Simulation summary

Formula  Space group  Functional  Computed band gap [eV]
RbCoF3  Pm-3m  r2SCAN+D4  1.86
FeSb2O4  P42/mbc  LAK  0.21